B3LYP-D4/C-PCM gives the first saddle point on the pathway for aqueous-phase Si–N cleavage by H2SO4 in a Si(NH2)3–NHSiH3 cluster representing silicon nitride (3 further explicit waters, etchant at 1 mol/L, its parts already together, associative path; at this point: Si-O forms) a Si-N distance (bond to the leaving group) of 1.677 Å, a magnitude of the imaginary frequency of 49 cm-1, a Si-O distance (forming bond) of 2.827 Å and an angle between the forming bond and the bond to the leaving group of 82 degrees.
optB88-vdW//rev-vdW-DF2 gives RuF* dissociation to Ru* and F* on Ru(0001) at a preadsorbed I coverage of 5.9 nm⁻² (surface cell area 1.02 nm²) (remark: this method puts whole depositions too far uphill) a reaction energy (each species adsorbed separately) of -0.02 eV.
scalar-relativistic PBE0 gives an isolated In⁰–Te⁰ atom pair (lowest-energy state found, with respect to the isolated atoms) (remark: not checked against measurements) an interaction energy (1.4 Å apart) of 50.57 eV, an interaction energy (1.5 Å apart) of 32.99 eV, an interaction energy (1.6 Å apart) of 21.24 eV, an interaction energy (1.8 Å apart) of 7.788 eV, an interaction energy (2 Å apart) of 1.481 eV and an interaction energy (2.2 Å apart) of -1.328 eV.
transition-state theory on ωB97M-V//PBE0-D3(BJ) gives the gas-phase reaction GaCp + H2O → Ga(OH) + CpH (remark: not checked against measurements; the barrier from the reactants' complex may be much higher) a log10 of the rate per molecule in s⁻¹ under 100 Pa of the co-reactant (200 °C) of -5.2, a log10 of the rate per molecule in s⁻¹ under 100 Pa of the co-reactant (300 °C) of -3.7 and a log10 of the rate per molecule in s⁻¹ under 100 Pa of the co-reactant (400 °C) of -2.6.
HSE06 (partly with r2SCAN force constants) + T-matrix and Boltzmann transport gives C-site Pt (PtC) in 4H-SiC (4H polytype, quasicubic carbon site, +2 charge state, without phonon-electron scattering, orientational average) (remark: the same calculation in r2SCAN missed its lab check on dopants that give free carriers; the defect's scattering is probably a little low; from a small supercell, whose images affect the defect strongly) a lattice thermal conductivity at 300 K (1e17 defects/cm³) of 465 W/(m K), a lattice thermal conductivity at 300 K (1e18 defects/cm³) of 432 W/(m K), a lattice thermal conductivity at 300 K (1e19 defects/cm³) of 310 W/(m K) and a lattice thermal conductivity at 300 K (1e20 defects/cm³) of 119 W/(m K).
r2SCAN + T-matrix and Boltzmann transport gives Sr on Mg's site in MgO [Fm-3m] (neutral, 1e20 defects/cm³) (remark: this method missed its lab check) a mean phonon-defect scattering rate from the force-constant change alone (2 THz) of 0.32 ns⁻¹, a mean phonon-defect scattering rate from the force-constant change alone (3 THz) of 1.6 ns⁻¹, a mean phonon-defect scattering rate from the force-constant change alone (4 THz) of 5.2 ns⁻¹, a mean phonon-defect scattering rate from the force-constant change alone (6 THz) of 36 ns⁻¹, a mean phonon-defect scattering rate from the force-constant change alone (8 THz) of 110 ns⁻¹ and a mean phonon-defect scattering rate from the force-constant change alone (12 THz) of 180 ns⁻¹.
HSE06 hybrid DFT gives As on Al's site in α-Al2O3 [R-3c] (charge -1, spin 1/2, about C3 symmetry, nucleus: Al with 6 O at 1.79 to 1.99 Å, 3.94 Å from the atom with the most spin, mean of 3 alike) a quadrupole coupling eQVzz/h of ²⁷Al of -5.55 MHz, a field-gradient asymmetry η of 0.54 and a net spin on the atom (in its Voronoi cell) of 0.001 electrons.
r2SCAN ΔSCF gives the O atom (of those within 4 Å) whose 1s level changes most at an O vacancy holding one H (charge -1; with two electrons trapped on metals) in amorphous InGaZnO4 of low density (4.75 g/cm³) (remark: not checked against measurements; a learned potential made the glass; some sites may ionize in a larger cell; some sites aren't minima in HSE06; some sites include a lasting rearrangement of the glass; most sites are probably less stable than at charge +1) a scatter (1σ) of the core-level O 1s binding-energy shift (over 24 sites) of 0.40 eV.
HSE06+rVV10 on r2SCAN+rVV10 geometries gives single Ir atom on suspended single-layer InSe with one V_Se in the top face (adsorption from the upper side, 63 sheet atoms per supercell) a highest filled level relative to the vacuum (on the atom's side) of -6.44 eV and a lowest empty level relative to the vacuum (on the atom's side) of -4.79 eV.
RPBE//rev-vdW-DF2 predicts that the reaction CFO* → CF* + O* on Mo(110) has an activation barrier from the adsorbed reactant of 0.35 eV.
transition-state theory on r2SCAN+rVV10 (no better than guessing on published processes) predicts that the initial uptake of (2,4-dimethylpentadienyl)(ethylcyclopentadienyl)ruthenium after the inhibitor bis(dimethylamino)dimethylsilane (100 Pa; a layer with a one-molecule gap in each cell wherever it stays) on clean TiN(100) vs. a-SiO2 with 4.1 OH/nm² (gas-phase precursor at a pressure of 10 Pa) (remark: this method missed its lab check on sticking probabilities; first steps on ideal surfaces, not a film's selectivity; one patch of a glass that a learned potential made; the limits are for a further step that takes 1 s or no time; the slab has a lower form; this approach missed its lab check on selectivity; uptake on SiO2 is rough; uptake on TiN(100) is rough) has a lower limit of log10 of the uptake rate on TiN(100) over that on SiO2 (350 °C) of 0.2 and a upper limit of log10 of the uptake rate on TiN(100) over that on SiO2 (350 °C) of 4.0.
RPBE-D3//r2SCAN+rVV10 gives Cl2 adsorbed on the clean, buckled-dimer Ge(100)-p(2×2) surface (coverage 0.78 per nm², reacted: split into 2 × Cl (on Ge), 1 Cl-Cl bond opened) (remark: the same calculation in r2SCAN+rVV10 missed its lab check) a reactive adsorption energy from the gas (negative if exothermic) of -4.02 eV.
r2SCAN meta-GGA gives Fe on La's site in hexagonal La2O3 [P-3m1] (in its lowest form at each charge) (remark: not checked against measurements) a relaxation volume (charge 0) of -3.3 Å³.
r2SCAN with HSE06 band edges gives B-site Ni (NiB) in zinc-blende BAs (remark: this method missed its lab check on levels) a zero phonon line (electron capture at charge 0) of 0.95 eV, a relaxation energy (electron capture at charge 0) of 0.11 eV, a mean phonon energy (electron capture at charge 0) of 69 meV, a lower bound on the Huang Rhys factor (electron capture at charge 0) of 1.6, a classical barrier to nonradiative capture (electron capture at charge 0) of 1.60 eV and an emission width at 300 K (electron capture at charge 0) of 0.22 eV.
ωB97M-V//r2SCAN+rVV10 predicts that SiCl2 adsorbed on bare Si(100), with buckled dimers (p(2×2)) (coverage 0.85 per nm², intact) (remark: the same calculation in r2SCAN+rVV10 missed its lab check; at best metastable, as a reacted form is lower in r2SCAN+rVV10) has an adsorption energy (negative if bound) of -2.34 eV.
transition-state theory with Eckart tunneling on r2SCAN-D4//ωB97X-D3(BJ) predicts that the gas-phase abstraction Ru(cymene)(chd) + OH → Ru(cyclo[C(C(CH3)2)CHCHC(CH3)CHCH])(chd) + H2O (chd: 1,3-cyclohexadiene, cymene: p-cymene) (remark: not checked against measurements; overstated, as the saddle lies below the reactants) has a log10 of the rate constant in cm³ molecule⁻¹ s⁻¹ (100 °C, high-pressure limit) of -9.3, a log10 of the rate constant in cm³ molecule⁻¹ s⁻¹ (200 °C, high-pressure limit) of -9.2, a log10 of the rate constant in cm³ molecule⁻¹ s⁻¹ (300 °C, high-pressure limit) of -9.2 and a log10 of the rate constant in cm³ molecule⁻¹ s⁻¹ (400 °C, high-pressure limit) of -9.1.